Simulation summary

Compound, Space group, Functional, Result
LiZnIn, Pmma, r2SCAN meta-GGA, formation energy -0.21 eV per atom
IO2F (iodine dioxide fluoride), P212121, r²SCAN+rVV10, volume 14.2 Å³ per atom